According to scalar-relativistic LDA, an isolated V⁰–V⁰ atom pair (lowest unrestricted SCF solution located) (remark: unlike r2SCAN's) has a number of unpaired electrons (n_α − n_β) at r = 1.3 Å of 0.00.

According to scalar-relativistic r2SCAN, a pair of neutral P and In atoms in vacuum (lowest unrestricted SCF solution located) has a number of unpaired electrons (n_α − n_β) at r = 2.2 Å of 2.

According to scalar-relativistic CCSD(T), an isolated pair of neutral K and Cd atoms (lowest electronic state found, spin-unrestricted) (remark: unlike r2SCAN's) has a number of unpaired electrons (n_α − n_β) at r = 0.45 Å of 3.

According to scalar-relativistic r2SCAN, an isolated pair of neutral Co and Cd atoms (lowest electronic state found, spin-unrestricted) has a number of unpaired electrons (n_α − n_β) at r = 2 Å of 3, a number of unpaired electrons (n_α − n_β) at r = 2.2 Å of 3 and a number of unpaired electrons (n_α − n_β) at r = 2.4 Å of 3.

At the scalar-relativistic r2SCAN level, an isolated pair of neutral B and Zr atoms (lowest electronic state found, spin-unrestricted) shows a number of unpaired electrons (n_α − n_β) at r = 0.4 Å of 1, a number of unpaired electrons (n_α − n_β) at r = 0.45 Å of 1, a number of unpaired electrons (n_α − n_β) at r = 0.5 Å of 1, a number of unpaired electrons (n_α − n_β) at r = 0.6 Å of 1, a number of unpaired electrons (n_α − n_β) at r = 0.7 Å of 1 and a number of unpaired electrons (n_α − n_β) at r = 0.8 Å of 1.

At the scalar-relativistic r2SCAN level, a pair of neutral Mo and Re atoms in vacuum (lowest unrestricted SCF solution located) shows a number of unpaired electrons (n_α − n_β) at r = 0.35 Å of 1, a number of unpaired electrons (n_α − n_β) at r = 0.45 Å of 3, a number of unpaired electrons (n_α − n_β) at r = 0.5 Å of 3, a number of unpaired electrons (n_α − n_β) at r = 0.6 Å of 3, a number of unpaired electrons (n_α − n_β) at r = 0.7 Å of 3 and a number of unpaired electrons (n_α − n_β) at r = 0.8 Å of 3.

At the scalar-relativistic MP2 level, a pair of neutral Ti and Ba atoms in vacuum (lowest unrestricted SCF solution located) (remark: unlike r2SCAN's) shows a number of unpaired electrons (n_α − n_β) at r = 1.8 Å of 0.00 and a number of unpaired electrons (n_α − n_β) at r = 2 Å of 0.00.

According to scalar-relativistic r2SCAN, a pair of neutral He and Sb atoms in vacuum (lowest unrestricted SCF solution located) has a number of unpaired electrons (n_α − n_β) at r = 0.1 Å of 1, a number of unpaired electrons (n_α − n_β) at r = 0.125 Å of 1, a number of unpaired electrons (n_α − n_β) at r = 0.15 Å of 1, a number of unpaired electrons (n_α − n_β) at r = 0.2 Å of 1, a number of unpaired electrons (n_α − n_β) at r = 0.25 Å of 1 and a number of unpaired electrons (n_α − n_β) at r = 0.3 Å of 1.

At the scalar-relativistic r2SCAN level, a pair of neutral Sn and Ba atoms in vacuum (lowest unrestricted SCF solution located) (remark: spin-contaminated, so the true ground state's may differ) shows a number of unpaired electrons (n_α − n_β) at r = 0.6 Å of 0.00.

At the scalar-relativistic MP2 level, a pair of neutral Pt and Hg atoms in vacuum (lowest unrestricted SCF solution located) (remark: unlike r2SCAN's) shows a number of unpaired electrons (n_α − n_β) at r = 0.45 Å of 2.

At the scalar-relativistic r2SCAN level, a pair of neutral Sb and Te atoms in vacuum (lowest unrestricted SCF solution located) shows a number of unpaired electrons (n_α − n_β) at r = 1.4 Å of 1, a number of unpaired electrons (n_α − n_β) at r = 1.5 Å of 1, a number of unpaired electrons (n_α − n_β) at r = 1.6 Å of 1, a number of unpaired electrons (n_α − n_β) at r = 1.8 Å of 1, a number of unpaired electrons (n_α − n_β) at r = 2 Å of 1 and a number of unpaired electrons (n_α − n_β) at r = 2.2 Å of 1.

According to scalar-relativistic r2SCAN, a pair of neutral He and Co atoms in vacuum (lowest unrestricted SCF solution located) has a number of unpaired electrons (n_α − n_β) at r = 1.5 Å of 3, a number of unpaired electrons (n_α − n_β) at r = 1.6 Å of 3, a number of unpaired electrons (n_α − n_β) at r = 1.8 Å of 3, a number of unpaired electrons (n_α − n_β) at r = 2 Å of 3, a number of unpaired electrons (n_α − n_β) at r = 2.2 Å of 3 and a number of unpaired electrons (n_α − n_β) at r = 2.4 Å of 3.

At the scalar-relativistic r2SCAN level, a pair of neutral Fe and Ni atoms in vacuum (lowest unrestricted SCF solution located) shows a number of unpaired electrons (n_α − n_β) at r = 0.8 Å of 2, a number of unpaired electrons (n_α − n_β) at r = 0.9 Å of 2, a number of unpaired electrons (n_α − n_β) at r = 1 Å of 2, a number of unpaired electrons (n_α − n_β) at r = 1.2 Å of 2, a number of unpaired electrons (n_α − n_β) at r = 1.3 Å of 4 and a number of unpaired electrons (n_α − n_β) at r = 1.4 Å of 4.

At the scalar-relativistic LDA level, an isolated pair of neutral Ag atoms (lowest electronic state found, spin-unrestricted) (remark: unlike r2SCAN's) shows a number of unpaired electrons (n_α − n_β) at r = 0.4 Å of 4, a number of unpaired electrons (n_α − n_β) at r = 0.45 Å of 4 and a number of unpaired electrons (n_α − n_β) at r = 1.2 Å of 0.00.

According to scalar-relativistic r2SCAN, a pair of neutral Cl and Fe atoms in vacuum (lowest unrestricted SCF solution located) has a number of unpaired electrons (n_α − n_β) at r = 0.5 Å of 1, a number of unpaired electrons (n_α − n_β) at r = 0.6 Å of 1, a number of unpaired electrons (n_α − n_β) at r = 0.7 Å of 1, a number of unpaired electrons (n_α − n_β) at r = 0.8 Å of 1, a number of unpaired electrons (n_α − n_β) at r = 0.9 Å of 1 and a number of unpaired electrons (n_α − n_β) at r = 1 Å of 3.

According to scalar-relativistic r2SCAN, a pair of neutral O and Au atoms in vacuum (lowest unrestricted SCF solution located) has a number of unpaired electrons (n_α − n_β) at r = 1.8 Å of 1.